First-principles data

With GGA-PBE, we obtain for NaLiTaNbO6 (R3) (remark: doubtful: it includes the strain energy of another functional's geometry) a NaLiNb2O6–NaLiTa2O6 mixing energy (R3 endmembers as reference) of 2.129 meV atom⁻¹.